Computed values

interstitial H atom near the interface of an Al2O3 layer on Si(001), 1.5 Å into the amorphous Al2O3 from interface 2, the lower (001) face of Si against Al2O3, bonded to 1 O at charge +1, bonded to 1 Si at charge -1; HISS (remark: one site in one model; shallow levels aren't counted; its depth differs with its charge); stable charge with the Fermi level at the VBM of Si 1 e; stable charge with the Fermi level at the CBM of Si -1 e
H_i near the interfaces of Hf0.5Zr0.5O2 with a SiO2 interlayer on Si(001), 2.8 Å into the amorphous SiO2 from interface 3, the second interface of SiO2 with Hf0.5Zr0.5O2, bonded to 1 O at charge +1, bonded to 1 Hf at charge -1; HSE06 hybrid DFT (remark: one site in one model; shallow levels aren't counted); stable charge with the Fermi level at the VBM of Si 1 e; stable charge with the Fermi level at the CBM of Si -1 e
interstitial H atom near the interface of a Si4O5N2 layer on Si(001), 5.5 Å into the Si from interface 1, bonded to 2 Si at charge +1, bonded to 1 Si at charge -1; HISS (remark: one site in one model; shallow levels aren't counted; its depth differs with its charge); stable charge with the Fermi level at the VBM of Si 1 e; stable charge with the Fermi level at the CBM of Si -1 e
H_i near the interfaces of HfO2 with a SiO2 interlayer on Si(110), 1.7 Å into the amorphous SiO2 from interface 4, the lower (110) face of Si against SiO2, bonded to 1 O at charge +1, bonded to 2 Hf at charge -1; TASK (remark: one site in one model; shallow levels aren't counted; its depth differs with its charge); stable charge with the Fermi level at the VBM of Si 1 e; stable charge with the Fermi level at the CBM of Si -1 e
Si3N4/Si(111) interface with a nearby nitrogen vacancy, site in the amorphous Si3N4 film, 2.2 Å off interface 2, CN = 3 (Si); HISS (remark: one site in one model; shallow levels aren't counted); stable charge with the Fermi level at the VBM of Si 1 e; stable charge with the Fermi level at the CBM of Si -1 e
regular Si-Si bond with added F near the interface of nitrided SiO2 on Si(001), z = 1.2 Å into Si, with z = 0 at interface 1; TASK (remark: one site in one model; shallow levels aren't counted); stable charge with the Fermi level at the VBM of Si 1 e; stable charge with the Fermi level at the CBM of Si -1 e
trivalent silicon defect bonded to three Si atoms near the interface of ZrO2/SiO2 on Si(001), 0.6 Å beneath the top (001) surface of Si in contact with SiO2, interface 1; HISS (remark: one site in one model; shallow levels aren't counted); stable charge with the Fermi level at the VBM of Si 1 e; stable charge with the Fermi level at the CBM of Si -1 e
Si2N2O/Si(001) interface with a nearby nitrogen vacancy, depth 0.4 Å in Si (interface 2), site coordinated by 3 Si; TASK (remark: one site in one model; shallow levels aren't counted); stable charge with the Fermi level at the VBM of Si 1 e; stable charge with the Fermi level at the CBM of Si -1 e